When Fe5Pt (P-3m1, #164) (double counting: fixed, bands: pbesol, kelvin: 600) is calculated with PBEsol+DMFT at 600 K with a fixed double counting, paramagnetic, the charge gap of the paramagnetic DMFT solution is 0.0 eV, the DMFT long-time local moment along one axis in the paramagnetic state, maximum over sites is 2.37 μ_B and the largest equal-time local moment along one axis in DMFT is 2.66 μ_B. We ran r2SCAN+DMFT at 600 K with U = 3.2 eV and J = 0.39 eV, paramagnetic on In4Os3TcO14 (R-3m, #166) (u: 3.2, j: 0.39, double counting: following, bands: r2scan, kelvin: 600) and found that its charge gap of the paramagnetic DMFT solution is 0.0 eV, its DMFT long-time local moment along one axis in the paramagnetic state, maximum over sites is 2.23 μ_B and its largest equal-time local moment along one axis in DMFT is 2.58 μ_B. We ran PBEsol+DMFT at 600 K with a fixed double counting, paramagnetic on Mg4Fe4Co2AlGe6 (Cmm2, #35) (double counting: fixed, bands: pbesol, kelvin: 600) and found that its charge gap of the paramagnetic DMFT solution is 0.0 eV, its DMFT mass enhancement 1/Z is 2.63, its DMFT Sommerfeld coefficient per mole of formula units is 90.7 mJ/(mol K²), its DMFT long-time local moment along one axis in the paramagnetic state, maximum over sites is 1.23 μ_B and its largest equal-time local moment along one axis in DMFT is 2.07 μ_B. We ran r2SCAN+DMFT at 600 K with a fixed double counting, paramagnetic on ZrTi3N4 (Cmmm, #65) and found that its charge gap of the paramagnetic DMFT solution is 0.0 eV, its DMFT mass enhancement 1/Z is 1.19, its DMFT Sommerfeld coefficient per mole of formula units is 9.0 mJ/(mol K²), its largest equal-time local moment along one axis in DMFT is 1.45 μ_B and its DMFT long-time local moment along one axis in the paramagnetic state, maximum over sites is 0.10 μ_B. When ScTaMn4 (R3m, #160) (double counting: fixed, bands: pbesol, kelvin: 600) is calculated with PBEsol+DMFT at 600 K with a fixed double counting, paramagnetic, the charge gap of the paramagnetic DMFT solution is 0.0 eV, the DMFT mass enhancement 1/Z is 2.42, the DMFT Sommerfeld coefficient per mole of formula units is 74.4 mJ/(mol K²), the DMFT long-time local moment along one axis in the paramagnetic state, maximum over sites is 1.29 μ_B and the largest equal-time local moment along one axis in DMFT is 2.43 μ_B. We ran PBEsol+DMFT at 600 K with a fixed double counting, paramagnetic on Mg4Fe9Cu2Cd3Al10 (Pmmm, #47) (double counting: fixed, bands: pbesol, kelvin: 600) and found that its charge gap of the paramagnetic DMFT solution is 0.0 eV, its DMFT mass enhancement 1/Z is 2.69, its DMFT Sommerfeld coefficient per mole of formula units is 175.3 mJ/(mol K²), its DMFT long-time local moment along one axis in the paramagnetic state, maximum over sites is 1.17 μ_B and its largest equal-time local moment along one axis in DMFT is 1.96 μ_B. We ran r2SCAN+DMFT at 600 K with a fixed double counting, paramagnetic on FeRhAl2 (P4/mmm, #123) (double counting: fixed, bands: r2scan, kelvin: 600) and found that its charge gap of the paramagnetic DMFT solution is 0.0 eV, its DMFT mass enhancement 1/Z is 1.40, its DMFT Sommerfeld coefficient per mole of formula units is 6.7 mJ/(mol K²), its DMFT long-time local moment along one axis in the paramagnetic state, maximum over sites is 0.30 μ_B and its largest equal-time local moment along one axis in DMFT is 1.57 μ_B. When TiFe2 (I4/mmm, #139) is calculated with PBEsol+DMFT at 600 K with a fixed double counting, paramagnetic, the charge gap of the paramagnetic DMFT solution is 0.0 eV, the DMFT mass enhancement 1/Z is 3.05, the DMFT Sommerfeld coefficient per mole of formula units is 80.1 mJ/(mol K²), the largest equal-time local moment along one axis in DMFT is 2.12 μ_B and the DMFT long-time local moment along one axis in the paramagnetic state, maximum over sites is 1.31 μ_B.